[harmonic transition-state theory on optB88-vdW//rev-vdW-DF2] reaction Ir(hfac)(CO)2* → Ir(hfac)(CO)* + CO* on Ir(100), hfac: hexafluoroacetylacetonate (remark: the same calculation in rev-vdW-DF2 missed its lab check on barriers; a bond is so stretched that an adsorbate may be little more than its pieces; the barrier may be too low, as DFT didn't follow the whole path; it probably has a faster way to split): lg(k_rev/s⁻¹) at 300 °C, site-normalised, unit coverages = 4.4
[RPBE on rescaled r2SCAN geometries] niobium disilicide in P6222, freestanding [10-10]-oriented nanowire, 0.58 nm in diameter,, 15 atoms per unit cell, composition Nb5Si10, T = 300 K, transport along the wire axis (remark: not checked against measurements; partly reconstructed from the ideal cut): ballistic conductance = 0.974 G₀, Sharvin conductance per unit cross section G_Sh/A = 0.282 ×10¹⁵ S/m², ratio of ballistic conductance per cross-sectional area to that of the bulk = 0.824, fraction of bulk conductivity at the same constant scattering time = 0.378
[HISS] monoclinic HfO2 in P21/c, In on Hf's site next to interstitial H, net spin 1 μB at charge -1 and 0 μB at charge -2, in a metastable form at charge -2 (remark: one charge is never the lowest (negative U); a lower electronic state was found; the pair isn't bound at some charges; such values missed their lab check): Franck–Condon shift d_FC in charge state -1, from the geometry of charge state -2 = 0.90 eV, S (q = -1, from the q = -2 geometry) = 25, ħω_eff, charge state q = -1, along the -1/-2 configuration coordinate = 28 meV, Franck–Condon shift d_FC in charge state -2, from the geometry of charge state -1 = 0.68 eV, S (q = -2, from the q = -1 geometry) = 18, ħω_eff, charge state q = -2, along the -1/-2 configuration coordinate = 28 meV
[PBEsol on HSE06 geometries] monoclinic ZrO2 in P21/c, F on O's site next to Nb on Zr's site, charge +1, spin 1/2, on the O site with 3 Zr at a mean 2.09 Å, about C1 symmetry, nucleus: Nb with 6 O at 1.99 to 2.22 Å and 1 F at 2.23 Å, part of the defect and with the most spin (remark: transition-metal guests' couplings missed their lab check; much of the isotropic part may be the PAW potential's error; the PAW potential put a test molecule's isotropic part far off; the orbital term is left out, and may be large): ⁹³Nb isotropic hyperfine coupling constant = -156 MHz
[r2SCAN+rVV10] Ge(110) surface with each topmost Ge atom bonded to one H atom, etch step (*Ge)(*GeH)GeCl2 + HCl(g) → (*Ge)GeCl3 + *GeH2 (HCl breaking the Ge-Ge chain bond; once the site has reacted with 1 HCl), simulation cell of 1.36 nm² (remark: not checked against measurements): adsorption energy E_ads before reaction (negative = exothermic) = -0.30 eV, ΔE_rxn (separated reactants → product, best site found) = 0.66 eV
[rev-vdW-DF2//r2SCAN+rVV10] initially bare GaAs(110), after adsorbing 8.9 H per nm², 1.35 nm² cell (remark: r2SCAN+rVV10 missed its lab check on level shifts): shift of the vacuum level from the unmodified surface, relative to the potential deep in the slab = -0.15 eV
[rev-vdW-DF2] β-Si3N4(0001) with 6.0 OH/nm² and 6.0 NH/nm², band of the antisymmetric N-C stretch of CH3 bonded to N (3 modes per cell) at the reacting site after the step O-H* + Hf(NMe2)4 → O-Hf(NMe2)3* + HNMe2, in-plane cell area of 1.5 nm² (remark: not checked against measurements; the product may have lower forms): infrared intensity I_⊥ (per cell, field perpendicular to the surface plane) = 18 km/mol
[rev-vdW-DF2] bilayer of GaSe-type GaInSe2 (Se-Ga-In-Se from the bottom) on ZrSe2 sliding from AbC AbbA to AbC BccB stacking, stacking order: bottom → top, anions: uppercase, in-plane lattices: strained to match (remark: not checked against measurements; sensitive to the choice of valence shells): interlayer binding energy (in AbC AbbA stacking) = 18.19 meV/Å², per-cell sliding energy barrier out of AbC AbbA stacking = 30.24 meV per unit cell, areal sliding barrier from AbC AbbA stacking = 2.375 meV/Å², sliding barrier out of AbC BccB stacking = 6.15 meV per unit cell, peak interlayer shear stress (out of AbC AbbA stacking) = 456 MPa